Computed values

| Crystal | Case | Method | Remark | Result |
|---|---|---|---|---|
| amorphous Ga-Zn mixed oxide with a molar Ga-to-Zn ratio of 2:1 | O atom (bonded to 2 Ga and 1 Zn; 2.74 Å from the defect) at an O vacancy (charge 0; the missing O was bonded to 2 Ga and 1 Zn; nearest metals Ga at 1.4 Å, Ga at 1.7 Å, Zn at 2.3 Å, Ga at 3.1 Å and Ga at 3.1 Å) | LAK on r2SCAN geometries | such values missed their lab check; a learned potential made the glass | quadrupole coupling C_Q of ¹⁷O 5.57 MHz |
| corundum (Al2O3) | C(O)-Zr(Al) associate, charge -1, atom: C with 3 Al at 1.86 to 1.95 Å and 1 Zr at 1.96 Å, part of the defect | r2SCAN ΔSCF | such values missed their lab check; less sure, as charge may have moved towards the hole | core-level C 1s binding-energy shift (relative to C on Al's site at charge +1) -12.91 eV; final-state (screening) part of the C 1s shift (relative to C on Al's site at charge +1) -0.89 eV |